{"formula": "In₂SeS", "sg": "#160", "xc": "PBEsol+D3(BJ)", "lowest optical phonon at the zone centre (negative if imaginary) [cm⁻¹]": 43.35}